Calculated properties

Formula; Symmetry; System; Theory; Remark; Total magnetization of the cell [μB]; Maximum atom-resolved spin moment [μB]
monoclinic InGa2AlSb4; Pm; Pb incorporated on the In sublattice (PbIn), 1 in 4; PBE; doubtful; 0.219; 0.016
TiSiC2; P3m1; P substituting for C (next to 1 Si and 3 Ti), under -1.5% of biaxial strain in the (0001) plane (on the ordered crystal's own axes), 1 in 16; PBEsol; doubtful: the moment doesn't fit the electron count, so bands are partly filled on this k-mesh; 0.787; 0.092
trigonal LiInTe2 (lithium indium ditelluride); P3m1; neutral Li monovacancy (VLi), 36-atom cell; HSE06; -; 1.001; 0.156
Mg3ZnTe4; P-43m; I substituting for Te, 1 in 16; SCAN; doubtful; 0.250; 0.048